Relaxed structures from a DFT study of SiMe3(NMe2) adsorbed on bare tetragonal SrTiO3(001), SrO-ended

They can include metastable forms and reference structures, such as a clean host or a free molecule. Learned potentials proposed many of the starting structures, and made any amorphous part.

A slab (C5H15NO56SiSr24Ti16), relaxed in r2SCAN+rVV10 with the first 40 atoms held:
118
Lattice="11.0046 0 0 0 11.0046 0 0 0 29" pbc="T T F"
O 5.495 0.001 5
O 10.998 0.001 5
O 2.754 2.752 5
O 8.257 2.752 5
O 5.495 5.503 5
O 10.998 5.503 5
O 2.754 8.255 5
O 8.257 8.255 5
Sr 2.751 0.003 5.193
Sr 8.253 0.003 5.193
Sr 5.499 2.754 5.193
Sr 11.001 2.754 5.193
Sr 2.751 5.505 5.193
Sr 8.253 5.505 5.193
Sr 5.499 8.256 5.193
Sr 11.001 8.256 5.193
Ti 5.501 0.002 6.918
Ti 11.003 0.002 6.918
Ti 2.749 2.753 6.918
Ti 8.252 2.753 6.918
Ti 5.501 5.505 6.918
Ti 11.003 5.505 6.918
Ti 2.749 8.256 6.918
Ti 8.252 8.256 6.918
O 4.061 1.313 6.957
O 9.564 1.313 6.957
O 1.31 1.441 6.95
O 6.812 1.441 6.95
O 4.188 4.064 6.958
O 9.69 4.064 6.958
O 1.437 4.192 6.951
O 6.939 4.192 6.951
O 4.061 6.816 6.957
O 9.564 6.816 6.957
O 1.31 6.943 6.95
O 6.812 6.943 6.95
O 4.188 9.567 6.958
O 9.69 9.567 6.958
O 1.437 9.694 6.951
O 6.939 9.694 6.951
O 0.012 0.002 8.921
Sr 2.748 0 8.926
Sr 8.251 0.003 8.92
O 2.742 2.745 8.919
Sr 5.498 2.751 8.918
O 8.246 2.753 8.915
Sr 11.001 2.751 8.918
O 0.001 5.5 8.914
Sr 2.747 5.503 8.916
O 5.511 5.506 8.912
Sr 8.251 5.503 8.916
Sr 0 8.258 8.919
O 2.744 8.264 8.918
Sr 5.499 8.258 8.917
O 8.247 8.255 8.915
O 5.5 11.003 8.921
Ti 5.497 0.005 10.921
Ti 11.002 0.003 10.925
O 1.421 1.332 10.907
O 6.925 1.33 10.879
O 4.176 1.425 10.885
O 9.675 1.427 10.869
Ti 2.746 2.749 10.915
Ti 8.248 2.752 10.911
O 1.324 4.078 10.883
O 6.83 4.082 10.879
O 4.079 4.18 10.857
O 9.579 4.176 10.874
Ti 5.496 5.503 10.906
Ti 11.002 5.502 10.91
O 1.42 6.828 10.866
O 6.924 6.833 10.88
O 4.176 6.928 10.865
O 9.674 6.927 10.871
Ti 2.747 8.252 10.917
Ti 8.249 8.256 10.908
O 1.325 9.581 10.903
O 6.83 9.583 10.879
O 4.079 9.674 10.899
O 9.58 9.677 10.873
Sr 8.249 0.002 12.637
Sr 5.5 2.771 12.64
Sr 10.976 2.757 12.645
Sr 2.75 5.504 12.63
Sr 8.25 5.505 12.633
Sr 5.512 8.246 12.63
Sr 10.985 8.245 12.632
Sr 2.751 10.986 12.681
O 5.524 0.001 12.843
O 10.966 0.008 12.841
O 2.787 2.791 12.831
O 8.263 2.755 12.831
O 5.494 5.505 12.83
O 10.997 5.511 12.831
O 2.746 8.206 12.835
O 8.256 8.252 12.833
H 1.89 2.496 14.695
H 4.979 1.2 14.86
H 3.771 8.696 14.991
H 1.574 8.859 15.055
H 0.703 10.38 15.33
H 4.871 10.045 15.376
N 2.81 10.483 15.465
H 4.558 2.791 15.576
H 0.631 1.639 15.666
C 1.599 2.146 15.699
C 3.933 9.558 15.651
C 1.544 9.77 15.665
C 4.642 1.717 15.77
Si 2.974 1.03 16.285
H 1.505 3.014 16.357
H 5.41 1.573 16.532
H 4.01 9.188 16.685
H 1.387 9.466 16.712
C 2.906 0.811 18.144
H 3.67 0.115 18.498
H 1.933 0.438 18.472
H 3.076 1.766 18.648

A slab (C5H15NO56SiSr24Ti16), relaxed in r2SCAN+rVV10 with the first 40 atoms held:
118
Lattice="11.0046 0 0 0 11.0046 0 0 0 29" pbc="T T F"
O 5.495 0.001 5
O 10.998 0.001 5
O 2.754 2.752 5
O 8.257 2.752 5
O 5.495 5.503 5
O 10.998 5.503 5
O 2.754 8.255 5
O 8.257 8.255 5
Sr 2.751 0.003 5.193
Sr 8.253 0.003 5.193
Sr 5.499 2.754 5.193
Sr 11.001 2.754 5.193
Sr 2.751 5.505 5.193
Sr 8.253 5.505 5.193
Sr 5.499 8.256 5.193
Sr 11.001 8.256 5.193
Ti 5.501 0.002 6.918
Ti 11.003 0.002 6.918
Ti 2.749 2.753 6.918
Ti 8.252 2.753 6.918
Ti 5.501 5.505 6.918
Ti 11.003 5.505 6.918
Ti 2.749 8.256 6.918
Ti 8.252 8.256 6.918
O 4.061 1.313 6.957
O 9.564 1.313 6.957
O 1.31 1.441 6.95
O 6.812 1.441 6.95
O 4.188 4.064 6.958
O 9.69 4.064 6.958
O 1.437 4.192 6.951
O 6.939 4.192 6.951
O 4.061 6.816 6.957
O 9.564 6.816 6.957
O 1.31 6.943 6.95
O 6.812 6.943 6.95
O 4.188 9.567 6.958
O 9.69 9.567 6.958
O 1.437 9.694 6.951
O 6.939 9.694 6.951
O 0.005 0.001 8.915
Sr 2.751 0.003 8.917
O 5.508 0.01 8.918
Sr 8.252 0.004 8.92
O 2.75 2.754 8.921
Sr 5.502 2.754 8.925
O 8.237 2.751 8.921
Sr 11.003 2.752 8.919
O 0.003 5.503 8.915
Sr 2.751 5.501 8.918
O 5.506 5.495 8.919
Sr 8.252 5.502 8.917
O 2.738 8.253 8.912
Sr 5.502 8.257 8.917
O 8.249 8.257 8.913
Sr 11.003 8.255 8.916
Ti 0.002 0.002 10.911
Ti 5.502 0.005 10.917
O 1.421 1.328 10.881
O 6.924 1.327 10.908
O 4.17 1.423 10.888
O 9.676 1.422 10.868
Ti 2.753 2.749 10.921
Ti 8.253 2.751 10.925
O 1.328 4.082 10.88
O 6.833 4.085 10.906
O 4.08 4.176 10.898
O 9.582 4.175 10.872
Ti 0.001 5.502 10.909
Ti 5.503 5.508 10.915
O 1.42 6.832 10.878
O 6.926 6.835 10.868
O 4.17 6.926 10.862
O 9.675 6.925 10.872
Ti 2.753 8.255 10.906
Ti 8.252 8.258 10.91
O 1.326 9.582 10.882
O 6.831 9.585 10.88
O 4.075 9.674 10.857
O 9.582 9.676 10.872
Sr 0 2.75 12.637
Sr 2.739 5.511 12.632
Sr 8.269 5.514 12.629
Sr 5.498 8.252 12.63
Sr 11.003 8.252 12.633
Sr 2.749 10.987 12.64
Sr 8.28 11.001 12.646
Sr 5.497 2.774 12.679
O 8.293 2.747 12.841
O 2.729 2.752 12.844
O 11 5.507 12.832
O 5.5 5.556 12.834
O 2.757 8.252 12.83
O 8.259 8.25 12.83
O 5.462 10.965 12.831
O 10.99 11.003 12.831
H 6.383 0.285 14.669
H 3.322 1.541 14.886
H 6.657 4.96 15.032
H 4.463 5.082 15.005
H 7.563 3.457 15.297
H 3.392 3.711 15.389
H 7.666 1.201 15.549
N 5.463 3.313 15.461
C 6.718 0.664 15.649
C 6.715 4.051 15.644
H 3.759 10.975 15.629
C 4.322 4.213 15.661
C 3.674 1.047 15.802
Si 5.344 1.756 16.279
H 6.875 10.819 16.319
H 2.914 1.206 16.572
H 6.881 4.359 16.688
H 4.246 4.577 16.698
C 5.463 1.966 18.136
H 6.442 2.345 18.437
H 4.705 2.655 18.517
H 5.316 1.007 18.64

A slab (C5H15NO56SiSr24Ti16), relaxed in r2SCAN+rVV10 with the first 40 atoms held:
118
Lattice="11.0046 0 0 0 11.0046 0 0 0 29" pbc="T T F"
O 5.495 0.001 5
O 10.998 0.001 5
O 2.754 2.752 5
O 8.257 2.752 5
O 5.495 5.503 5
O 10.998 5.503 5
O 2.754 8.255 5
O 8.257 8.255 5
Sr 2.751 0.003 5.193
Sr 8.253 0.003 5.193
Sr 5.499 2.754 5.193
Sr 11.001 2.754 5.193
Sr 2.751 5.505 5.193
Sr 8.253 5.505 5.193
Sr 5.499 8.256 5.193
Sr 11.001 8.256 5.193
Ti 5.501 0.002 6.918
Ti 11.003 0.002 6.918
Ti 2.749 2.753 6.918
Ti 8.252 2.753 6.918
Ti 5.501 5.505 6.918
Ti 11.003 5.505 6.918
Ti 2.749 8.256 6.918
Ti 8.252 8.256 6.918
O 4.061 1.313 6.957
O 9.564 1.313 6.957
O 1.31 1.441 6.95
O 6.812 1.441 6.95
O 4.188 4.064 6.958
O 9.69 4.064 6.958
O 1.437 4.192 6.951
O 6.939 4.192 6.951
O 4.061 6.816 6.957
O 9.564 6.816 6.957
O 1.31 6.943 6.95
O 6.812 6.943 6.95
O 4.188 9.567 6.958
O 9.69 9.567 6.958
O 1.437 9.694 6.951
O 6.939 9.694 6.951
Sr 8.254 0.002 8.927
Sr 2.75 0.066 8.927
O 2.739 2.75 8.902
Sr 5.503 2.755 8.924
O 8.251 2.751 8.895
Sr 11.001 2.754 8.925
Sr 2.747 5.441 8.926
O 0.031 5.535 8.918
O 5.478 5.539 8.917
Sr 8.249 5.505 8.928
Sr 5.567 8.254 8.934
O 8.245 8.251 8.909
Sr 10.936 8.256 8.932
O 0.033 10.974 8.917
O 5.476 10.976 8.916
O 2.747 8.252 8.97
O 6.923 1.335 10.842
O 9.672 1.422 10.842
O 6.833 4.081 10.836
O 9.581 4.174 10.842
Ti 2.752 8.254 10.793
Ti 5.508 0.008 10.931
Ti 10.999 0.007 10.936
O 1.416 1.335 10.874
O 4.164 1.418 10.857
Ti 2.75 2.757 10.928
Ti 8.249 2.756 10.894
O 1.331 4.088 10.871
O 4.076 4.171 10.852
Ti 5.502 5.504 10.937
Ti 10.997 5.503 10.936
O 6.92 6.832 10.89
O 9.671 6.923 10.879
Ti 8.25 8.257 10.947
O 6.839 9.595 10.879
O 9.591 9.671 10.868
O 1.435 6.86 10.982
O 4.146 6.938 10.986
O 1.36 9.572 10.986
O 4.067 9.649 10.977
Sr 5.512 2.752 12.649
Sr 2.75 0.039 12.678
Sr 8.256 0.023 12.657
Sr 10.988 2.753 12.653
Sr 2.749 5.471 12.693
Sr 8.252 5.485 12.66
Sr 5.524 8.292 12.734
Sr 10.983 8.254 12.706
O 5.542 0.076 12.814
O 10.945 0.057 12.821
O 2.757 2.754 12.818
O 8.255 2.755 12.805
O 5.535 5.396 12.815
O 10.951 5.442 12.822
O 8.262 8.266 12.829
O 2.751 8.238 13.183
H 5.348 6.392 14.9
Si 2.768 8.261 14.855
H 1.611 10.546 15.032
H 0.247 7.237 15.106
H 3.622 5.711 15.172
H 1.848 5.869 15.215
N 4.692 8.394 15.24
H 0.152 9.023 15.21
H 3.358 10.882 15.194
C 0.789 8.146 15.406
C 2.567 10.152 15.399
H 5.165 10.471 15.351
C 2.794 6.371 15.452
H 6.576 7.481 15.519
C 5.506 7.225 15.588
C 5.28 9.552 15.925
H 6.359 9.401 16.044
H 2.829 6.386 16.547
H 0.819 8.085 16.501
H 2.47 10.171 16.49
H 5.344 6.856 16.613
H 4.878 9.72 16.936

A slab (C5H15NO56SiSr24Ti16), relaxed in r2SCAN+rVV10 with the first 40 atoms held:
118
Lattice="11.0046 0 0 0 11.0046 0 0 0 29" pbc="T T F"
O 5.495 0.001 5
O 10.998 0.001 5
O 2.754 2.752 5
O 8.257 2.752 5
O 5.495 5.503 5
O 10.998 5.503 5
O 2.754 8.255 5
O 8.257 8.255 5
Sr 2.751 0.003 5.193
Sr 8.253 0.003 5.193
Sr 5.499 2.754 5.193
Sr 11.001 2.754 5.193
Sr 2.751 5.505 5.193
Sr 8.253 5.505 5.193
Sr 5.499 8.256 5.193
Sr 11.001 8.256 5.193
Ti 5.501 0.002 6.918
Ti 11.003 0.002 6.918
Ti 2.749 2.753 6.918
Ti 8.252 2.753 6.918
Ti 5.501 5.505 6.918
Ti 11.003 5.505 6.918
Ti 2.749 8.256 6.918
Ti 8.252 8.256 6.918
O 4.061 1.313 6.957
O 9.564 1.313 6.957
O 1.31 1.441 6.95
O 6.812 1.441 6.95
O 4.188 4.064 6.958
O 9.69 4.064 6.958
O 1.437 4.192 6.951
O 6.939 4.192 6.951
O 4.061 6.816 6.957
O 9.564 6.816 6.957
O 1.31 6.943 6.95
O 6.812 6.943 6.95
O 4.188 9.567 6.958
O 9.69 9.567 6.958
O 1.437 9.694 6.951
O 6.939 9.694 6.951
Sr 2.818 0.003 8.937
O 5.501 0.008 8.91
Sr 8.182 0 8.934
O 2.718 2.713 8.918
Sr 5.496 2.748 8.928
O 8.275 2.718 8.918
Sr 10.999 2.815 8.925
Sr 2.751 5.496 8.923
O 5.512 5.507 8.893
Sr 8.248 5.502 8.925
O 11.001 5.507 8.899
Sr 11.003 8.189 8.925
O 2.714 8.287 8.916
Sr 5.505 8.255 8.926
O 8.279 8.29 8.917
O 0.009 0.006 8.972
Ti 0.004 0.003 10.793
O 6.826 4.077 10.846
O 4.08 4.18 10.822
O 6.924 6.831 10.845
O 4.176 6.925 10.834
O 6.923 1.328 10.889
O 4.173 1.429 10.896
Ti 2.749 2.746 10.942
Ti 8.244 2.75 10.937
O 1.317 4.078 10.851
O 9.578 4.171 10.865
Ti 5.497 5.495 10.891
Ti 11.003 5.492 10.926
O 1.417 6.834 10.863
O 9.672 6.925 10.864
Ti 2.758 8.243 10.926
Ti 8.246 8.247 10.935
O 6.836 9.586 10.872
O 4.083 9.671 10.872
O 1.403 1.311 11.005
O 9.694 1.4 10.978
O 1.312 9.607 10.987
O 9.613 9.695 10.988
Ti 5.496 11.001 10.953
Sr 2.764 5.504 12.649
Sr 8.232 0.001 12.71
Sr 5.498 2.772 12.661
Sr 10.997 2.782 12.7
Sr 8.238 5.501 12.652
Sr 5.507 8.225 12.656
Sr 11 8.207 12.665
O 8.206 2.813 12.822
O 2.792 2.896 12.811
O 5.498 5.501 12.803
O 11.001 5.503 12.815
O 2.806 8.19 12.813
O 8.2 8.197 12.82
Sr 2.762 10.919 12.761
O 5.506 10.986 12.833
O 0.002 0.046 13.204
H 2.537 1.842 14.697
Si 10.995 0.012 14.876
H 9.886 8.702 14.969
H 8.469 0.992 15.143
H 0.644 8.417 15.114
H 10.045 2.416 15.204
H 0.814 2.583 15.215
H 8.406 10.207 15.219
N 1.893 10.897 15.309
C 9.026 0.088 15.429
H 3.789 0.814 15.392
C 10.829 9.103 15.363
C 2.721 1.089 15.467
C 10.986 1.915 15.463
H 2.043 8.937 16.146
H 3.519 9.879 16.182
C 2.426 9.941 16.279
H 2.605 1.577 16.448
H 10.726 9.023 16.45
H 9.054 0.133 16.525
H 10.989 1.891 16.559
H 2.229 10.243 17.322

A slab (C5H15NO56SiSr24Ti16), relaxed in r2SCAN+rVV10 with the first 40 atoms held:
118
Lattice="11.0046 0 0 0 11.0046 0 0 0 29" pbc="T T F"
O 5.495 0.001 5
O 10.998 0.001 5
O 2.754 2.752 5
O 8.257 2.752 5
O 5.495 5.503 5
O 10.998 5.503 5
O 2.754 8.255 5
O 8.257 8.255 5
Sr 2.751 0.003 5.193
Sr 8.253 0.003 5.193
Sr 5.499 2.754 5.193
Sr 11.001 2.754 5.193
Sr 2.751 5.505 5.193
Sr 8.253 5.505 5.193
Sr 5.499 8.256 5.193
Sr 11.001 8.256 5.193
Ti 5.501 0.002 6.918
Ti 11.003 0.002 6.918
Ti 2.749 2.753 6.918
Ti 8.252 2.753 6.918
Ti 5.501 5.505 6.918
Ti 11.003 5.505 6.918
Ti 2.749 8.256 6.918
Ti 8.252 8.256 6.918
O 4.061 1.313 6.957
O 9.564 1.313 6.957
O 1.31 1.441 6.95
O 6.812 1.441 6.95
O 4.188 4.064 6.958
O 9.69 4.064 6.958
O 1.437 4.192 6.951
O 6.939 4.192 6.951
O 4.061 6.816 6.957
O 9.564 6.816 6.957
O 1.31 6.943 6.95
O 6.812 6.943 6.95
O 4.188 9.567 6.958
O 9.69 9.567 6.958
O 1.437 9.694 6.951
O 6.939 9.694 6.951
Sr 2.749 0.001 8.917
O 5.505 0.005 8.916
Sr 8.252 0.001 8.919
Sr 0 2.751 8.917
O 2.745 2.751 8.916
Sr 5.501 2.752 8.92
O 8.239 2.757 8.918
O 0.001 5.507 8.917
Sr 2.748 5.503 8.918
O 5.512 5.5 8.921
Sr 8.254 5.503 8.919
O 8.247 8.25 8.918
Sr -0.001 8.254 8.919
O 2.739 8.258 8.915
Sr 5.5 8.257 8.917
O 0.007 11.003 8.914
Ti 5.501 0 10.914
O 1.436 1.315 10.884
O 6.937 1.318 10.886
O 4.187 1.438 10.876
O 9.69 1.434 10.861
Ti 8.255 2.747 10.917
Ti 2.752 2.75 10.916
O 1.315 4.066 10.878
O 6.816 4.069 10.915
O 4.066 4.188 10.877
O 9.568 4.187 10.873
Ti 0.001 5.499 10.916
Ti 5.498 5.504 10.913
O 1.432 6.819 10.884
O 6.937 6.817 10.892
O 4.182 6.943 10.859
O 9.685 6.937 10.891
Ti 2.75 8.252 10.914
Ti 8.25 8.253 10.915
O 1.312 9.568 10.885
O 6.814 9.572 10.874
O 4.063 9.693 10.877
O 9.568 9.688 10.873
Ti -0.001 11.002 10.913
Sr 11.003 2.743 12.639
Sr 2.75 5.503 12.644
Sr 8.268 5.492 12.644
Sr 5.494 8.261 12.641
Sr 11.003 8.252 12.648
Sr 2.751 11.002 12.642
Sr 8.256 11 12.643
Sr 5.495 2.736 12.656
O 5.495 0.006 12.833
O 10.995 0.001 12.832
O 8.293 2.731 12.833
O 2.758 2.75 12.834
O 0 5.49 12.834
O 5.454 5.538 12.835
O 2.754 8.252 12.833
O 8.245 8.28 12.834
H 6.188 4.702 14.667
H 8.515 7.175 14.843
H 5.381 6.652 15.012
H 7.53 3.61 15.084
H 9.635 5.838 15.223
C 6.762 4.271 15.503
H 5.914 8.288 15.522
C 8.878 6.512 15.644
C 5.452 7.34 15.863
H 6.081 3.669 16.112
H 4.431 7.584 16.184
H 9.405 7.162 16.351
Si 7.487 5.632 16.559
N 6.201 6.736 16.946
H 8.875 4.121 17.909
H 6.814 8.561 17.866
C 8.17 4.922 18.146
C 6.29 7.618 18.093
H 5.286 7.883 18.445
H 8.71 5.661 18.742
H 7.38 4.494 18.766
H 6.812 7.13 18.915
